DFT results

* Ba2CdGa2O6 (C2/m): HSE06 hybrid DFT calculated energy band gap 3.3 eV
* Ge3O4 (P2_1/c), +0.75% uniaxial strain parallel to [001]: HSE06 hybrid DFT calculated energy band gap 3.2 eV
* In2Al3As3P2 (Imm2): DFT (PBEsol) V/N 24 A^3/atom
* PtMg2 (Fm-3m): r2SCAN+SOC V/N 20 A^3/atom